N on O's site in amorphous In-Ga-Zn oxide (In:Ga:Zn = 2:1:3), at an O site originally bonded to Ga at 1.87 Å, Zn at 1.97 Å, Zn at 2.02 Å, Zn at 2.20 Å by HSE06 (relaxed in HSE06) (remark: a learned potential made the glass; not checked against measurements, and a related check on crystals missed; one site in one model) => O vacancy filling energy relative to ½N₂ (q = 0 empty, q = -1 filled, E_F at the CBM, negative if exothermic) 0.27 eV, O vacancy filling energy relative to ½N₂ (q = +2 empty, q = -1 filled, E_F at the CBM, negative if exothermic) 1.08 eV
N on O's site in amorphous In-Zn oxide (In:Zn = 1:3), at an O site originally bonded to Zn at 1.93 Å, Zn at 2.02 Å, Zn at 2.03 Å, In at 2.11 Å by hybrid DFT (HSE06) (remark: a learned potential made the glass; not checked against measurements, and a related check on crystals missed; one site in one model) => O vacancy filling energy relative to ½N₂ (q = 0 empty, q = -1 filled, E_F at the CBM, negative if exothermic) 0.34 eV, O vacancy filling energy relative to ½N₂ (q = +2 empty, q = -1 filled, E_F at the CBM, negative if exothermic) 0.06 eV